Simulation summary

compound  symmetry  case  theory  result
wurtzite AlN  P63mc, hexagonal  zirconium atom occupying an aluminum lattice site paired with a zirconium atom occupying an aluminum lattice site, charge +1, spin 1/2, about Cs symmetry, nucleus: N with 3 Al at 1.87 to 1.89 Å and 1 Zr at 2.09 Å, 2.09 Å from the atom with the most spin, mean of 2 alike  PBEsol on HSE06 geometries  isotropic ¹⁴N hyperfine coupling a 7.13 MHz; axial ¹⁴N hyperfine coupling b (A∥ = a + 2b) 1.74 MHz; quadrupole coupling eQVzz/h of ¹⁴N -0.89 MHz; net spin on the atom (in its Voronoi cell) 0.037 electrons
B4 ZnO  -  nitrogen atom occupying an oxygen lattice site paired with a sodium atom occupying a zinc lattice site, charge +2, spin 1, about C1 symmetry, nucleus: N with 1 O at 1.25 Å, 2 Zn at 2.08 to 2.10 Å and 1 Na at 2.77 Å, part of the defect and with the most spin  DFT-HSE06  isotropic ¹⁴N hyperfine coupling a 19.3 MHz; axial ¹⁴N hyperfine coupling b (A∥ = a + 2b) -16.8 MHz; quadrupole coupling eQVzz/h of ¹⁴N 1.91 MHz; field-gradient asymmetry η 0.44; net spin on the atom (in its Voronoi cell) 1.163 electrons; net s spin on the atom (in its PAW sphere) 0.028 electrons